DFT results

| formula | symmetry | functional | computed bandgap energy [eV] | experiment |
|---|---|---|---|---|
| ScWN3 | R3c | GW (G0W0 from r2SCAN) | 2.31 | - |
| YbMgSi | Pnma | HSE06 | 0.00 | - |
| Al3O3N | R-3m | GW (G0W0 from r2SCAN) | 7.13 | - |
| AlP3O9 | Cc | HSE06 | 7.86 | - |
| Pt5GaBi | P4/mmm | HSE06 | 0.00 | - |
| YPd3Au3 | R-3 | HSE06 | 0.00 | - |
| Sr3Mg2Cu2P4 | P-3m1 | HSE06 | 0.98 | - |
| RbVSe2 | Fddd | HSE06 | 1.87 | - |
| YSe | P-6m2 | HSE06 | 0.00 | YSe (Fm-3m): band gap 0 eV (a metal, no gap) |
| NaAcSe2 | I4_1/amd | HSE06 | 3.05 | - |
| Cs2P3 | Fddd | HSE06 | 1.70 | - |
| LaCu2As2 | P4/nmm | r2SCAN | 0.00 | - |